First-principles data

According to r²SCAN, tetragonal WGeSi (I4mm) has a formation energy of -0.1 eV per atom.